Computed values

crystal & symmetry & functional & D_calc [g cm⁻³] \\
\hline
bismuth rhenium oxide Bi₄Re₂O₁₃ & P2₁, monoclinic & vdW-DF-cx & 7.87 \\